With Boltzmann equation in r2SCAN+U, we obtain for monoclinic V3O7 (trivanadium heptaoxide) (#15) a relative contribution of phonon coherences to the lattice thermal conductivity at room temperature (BTE, r2SCAN+U) of 22.17 % and a mean relative phonon linewidth at room temperature (BTE, r2SCAN+U) of 2.67 %.

With Boltzmann equation in r2SCAN+U, we obtain for cubic Y2Ni2O7 (#227) a relative contribution of phonon coherences to the lattice thermal conductivity at room temperature (BTE, r2SCAN+U) of 5.48 %, a κL,max/κL,min at room temperature from the r²SCAN+U phonon BTE of 1.00, a lowest directional κL at room temperature (r2SCAN+U, phonon BTE) of 10.76 W m-1 K-1, a mean relative phonon linewidth at room temperature (BTE, r2SCAN+U) of 1.51 % and an average lattice thermal conductivity at room temperature (r2SCAN+U) of 10.8 W m-1 K-1.